| Formula | System | Functional | Remark | Result |
|---|---|---|---|---|
| bare Mo(110) | band of the up-and-down vibration of H bonded to three Mo (mixed with the in-plane vibration of H bonded to three Mo; one mode per cell) at the reacting site before the step F* + H* → HF (earlier: HF dissociates at a bond to H), 1.1 nm² cell | r2SCAN+rVV10 | not checked against measurements | infrared intensity per cell for polarization perpendicular to the surface 0.7 km/mol |
| V_O–F complex near the interface of SiO2 with Si(001), model 3 | Si side of interface 1, d = 0.3 Å | TASK | one site in one model; the same calculation in HSE06 missed its lab check | thermodynamic charge-state transition energy (+1/-1) from the top of the silicon valence band 0.70 eV |
| alpha-Al2O3 | substitutional N on the O site, total magnetization (μB): 0 for q = +3, 1 for q = +2 | DD-r2SCAN | it has rearranged away from the named sites | total mass-weighted distortion ΔQ (+3/+2) 3.52 amu^½ Å; maximum atomic displacement between charge states +3 and +2 0.55 Å |
| the reaction Ti(CH3CH(CH3)O)4* → Ti(CH3CH(CH3)O)3* + CH3CH(CH3)O* on Si/Ti-terminated Ti5Si3(0001) | - | harmonic transition-state theory on RPBE//rev-vdW-DF2 | the program warned about an electronic state | log10 of the forward rate constant in s⁻¹ at 200 °C 6.2; log10 of the forward rate constant in s⁻¹ at 300 °C 7.4; log10 of the forward rate constant in s⁻¹ at 400 °C 8.2; log10(k_rev/s⁻¹) at 300 °C, per site at unit coverages -4.5; log10 of the probability of reaction per surface impingement from the gas at 300 °C -7.6 |